Within r²SCAN+rVV10, germanium at the gallium position in Ga2IrCr in Fm-3m (1 in 16) is found to have a density of states within about 0.4 eV of the Fermi energy of 0.397 states/eV per atom, a DOS spin polarization near EF of 55.50 %, a total magnetic moment per cell of 27.16 μ_B and a highest spin moment of any atom of 3.420 μ_B.
ScIn5Sb2Te4 in P1 was studied in PBEsol, where its calculated electronic band gap equals 0.0 eV.
Cobalt at the arsenic position in Ni2Rh2AsP in P4mm (1 in 4) was studied in HSE06 (remark: doubtful: it includes the strain energy of another functional's geometry), where its ΔE_sub equals 2.6 eV.
Cu2CrSe4 in I-42m was studied in r²SCAN+rVV10, where its calculated minimum direct band gap equals 0.476 eV.
Within r²SCAN, a neutral gallium antisite on the aluminum site in AlGaIn2As4 in I-42m (40-atom cell, from the pure elements) is found to have an E_form of 0.4 eV.
The (100) surface of ScBaSi in P4/nmm (7.2 Å film) was studied in r²SCAN, where its work function equals 2.7 eV.
Al substituting for Ni in NbNiB2 in Pnma (12.5% Al) was studied in r²SCAN, where its density of states within about 0.4 eV of the Fermi energy equals 0.347 states/eV per atom.
The (001) surface of Pd8Zn2As in Immm (6.6 Å film) was studied in HSE06, where its density of states within about 0.2 eV of the Fermi energy equals 0.333 states/eV per atom.
A neutral titanium vacancy defect (site 4 of 4) in Ti3Se5 in P-1 (32-atom cell) was studied in GFN1-xTB (tight binding), where its density of states within about 0.4 eV of the Fermi energy equals 2.155 states/eV per atom.
The (010) surface of SnCuPd4 in C2/m (17.2 Å film) was studied in SOGGA (remark: doubtful: it includes the strain energy of another functional's geometry), where its surface energy γ equals 1.8 J/m².
Within BEEF-vdW, the (11-20) surface of ordered In0.5Al0.5Te in R3m (10.1 Å film) is found to have an ionisation energy of 4.9 eV.
Within r²SCAN, the (100) surface of AlAgMg2S4 in I-42m (14.2 Å film) is found to have an ionisation energy of 6.5 eV.